According to ωB97M-V/SMD//B3LYP-D4, the aqueous-phase scission of the Si-O linkage by HF with H3O⁺ in the Si(CH3)2(OH)-OSiH3 cluster representing a low-κ organosilicate dielectric (microsolvated by 3 additional H2O, c(preassociated etchant) = 1 mol/L, direct path without an adduct) (remark: this method missed its lab check) has a log10 of the Eyring rate constant per bond (s⁻¹) at 25 °C and 1 M preassociated etchant of -1.5.

At the PBE0-D3(BJ)/SMD//B3LYP-D4 level, aqueous F⁻/NH4⁺ cleavage of the Ge–Ge bond in Ge(GeH3)2(OH)–GeH3, a cluster model for germanium (microsolvated by 3 additional H2O, c(preassociated etchant) = 1 mol/L, direct path without an adduct) (remark: this method missed its lab check; the change with temperature is unreliable; ωB97M-V's barriers for Ge and SiGe are far above those from measured etch rates) shows a log10 of the Eyring rate constant per bond (s⁻¹) at 80 °C and 1 M preassociated etchant of -7.5.

According to PBE0-D3(BJ)/SMD//B3LYP-D4, the aqueous oxidation of the Si-Ge bond of SiF3-Ge(SiH3)3 (a cluster model of SiGe) by H2O2 (3 further explicit waters, etchant at 1 mol/L, multistep oxidation) (remark: this method missed its lab check; the change with temperature is unreliable; ωB97M-V's barriers for Ge and SiGe are far above those from measured etch rates) has a log10(k_Eyring/s⁻¹) per bond at 80 °C with 1 mol/L etchant of 4.7.

According to ωB97M-V/C-PCM//B3LYP-D4, Si–N bond cleavage in Si(OH)3-NHSi(OH)3 (a silicon nitride cluster model) by HF2⁻ with NH4⁺ in aqueous solution (3 extra explicit H2O, [preassociated etchant] = 1 M, associative mechanism) (remark: this method missed its lab check; the change with temperature is unreliable; ωB97M-V's Si-N barriers are far below those from measured etch rates) has a log10 of the Eyring rate constant per bond (s⁻¹) at 80 °C and 1 M preassociated etchant of 2.5.

According to PBE0-D3(BJ)/SMD//B3LYP-D4, the wet-chemical oxidation of the Si-H bond of edge Si(OH)-H on an H-capped Si₁₀ cluster approximating a Si(100) surface, by H2O2 with added NH3, in water (microsolvated by 3 additional waters, 1 M etchant with its components preassociated, oxidation via a stepwise route) (remark: this method missed its lab check; the change with temperature is unreliable) has a log10 of the Eyring rate constant per bond (s⁻¹) at 80 °C and 1 M preassociated etchant of 1.4.

According to r2SCAN-D4/SMD//B3LYP-D4, rupture of the Si-O bond in Si(OH)3-OC(O)CH3, a deposited SiO2 cluster model, by HF (aq) (explicit solvation by 3 further H2O, 1 mol dm⁻³ etchant, by an associative mechanism) (remark: this method missed its lab check; the change with temperature is unreliable) has a log10(k_Eyring/s⁻¹) per bond at 80 °C with 1 mol/L etchant of 6.7.

At the LC-ωPBE-D3(BJ)/SMD//B3LYP-D4 level, Si–O bond cleavage in SiF3-OGa(OH)2(H2O) (gallium silicate cluster model) by HF with H3O⁺ in aqueous solution (3 extra explicit H2O, [preassociated etchant] = 1 M, associative mechanism) (remark: this method missed its lab check; the change with temperature is unreliable; the metal has fewer neighbors than in many solids, so may react far more easily than its film; the metal may hold too few waters; forms with a further bridge, which can be much lower, were left out) shows a log10 of the Eyring rate constant per bond (s⁻¹) at 80 °C and 1 M preassociated etchant of 6.0.

According to PBE0-D3(BJ)/SMD//B3LYP-D4, the aqueous YCl2(H2O)-OY(OH)2(H2O) + HF + H3O⁺ reaction (Y–O cleavage, Y2O3 cluster model) (3 more waters included explicitly, 1 mol dm⁻³ etchant with its components already associated, metal first takes up the new ligand) (remark: this method missed its lab check; the change with temperature is unreliable; the metal has fewer neighbors than in many solids, so may react far more easily than its film; the metal may hold too few waters; ωB97M-V's barriers on metals are below measured ones; forms with a further bridge, which can be much lower, were left out) has a log10 of the Eyring rate constant per bond (s⁻¹) at 80 °C and 1 M preassociated etchant of 7.6.

According to ωB97M-V/C-PCM//B3LYP-D4, Si-N bond scission by aqueous H3PO4 in Si(NH2)2(OH)-NHSiH3 (a model cluster for Si3N4) (explicit solvation by 2 further H2O, 1 mol dm⁻³ etchant, by an associative mechanism) (remark: this method missed its lab check; the change with temperature is unreliable; probably overstates the barrier, as another protonated group would leave first; another path, with a much lower barrier, may be taken instead; ωB97M-V's Si-N barriers are far below those from measured etch rates) has a log10(k_Eyring/s⁻¹) per bond at 80 °C with 1 mol/L etchant of 6.8 and a log10(k_Eyring/s⁻¹) per bond at 160 °C with 1 mol/L etchant of 7.7.

According to ωB97M-V/C-PCM//B3LYP-D4, the aqueous cleavage of the Si-O bond of Si(OH)2F-OSiH3 (a cluster model of SiO2) by water (2 further explicit waters, in pure water, associative path) (remark: this method missed its lab check; the change with temperature is unreliable) has a lg(k/s⁻¹) per bond from Eyring theory in pure H2O at 80 °C of 0.9 and a lg(k/s⁻¹) per bond from Eyring theory in pure H2O at 160 °C of 1.3.

According to r2SCAN-D4/SMD//B3LYP-D4, In-As bond breaking by acid hydrolysis (H3O⁺, aqueous) in the In(OH)2(H2O)-AsH2 cluster model of InAs (hydrolysis reaction, 3 additional explicit waters, etchant concentration 1 mol/L) (remark: this method missed its lab check; the change with temperature is unreliable; the metal has fewer neighbors than in many solids, so may react far more easily than its film; the metal may hold too few waters; ωB97M-V's barriers on metals are below measured ones) has a log10(k_Eyring/s⁻¹) per bond at 80 °C with 1 mol/L etchant of -0.1 and a log10(k_Eyring/s⁻¹) per bond at 160 °C with 1 mol/L etchant of 2.3.

At the ωB97M-V/C-PCM//B3LYP-D4 level, the aqueous-phase F⁻ attack that cleaves the Si–N bond of the SiN_x model cluster Si(NH2)3-NH2 (explicit solvation by 6 further H2O, 1 mol dm⁻³ etchant, by an associative mechanism) (remark: this method missed its lab check; the change with temperature is unreliable; ωB97M-V's Si-N barriers are far below those from measured etch rates) shows a log10(k_Eyring/s⁻¹) per bond at 80 °C with 1 mol/L etchant of 2.4.